r²SCAN run on WN (space group Pm-3m), Pd on W's site finished: Bader charge of Pd = 0.37 e, magnetic moment of Pd = 0.21 μB, relaxation volume = 0.8 Å³, shortest Pd-N distance = 2.11 Å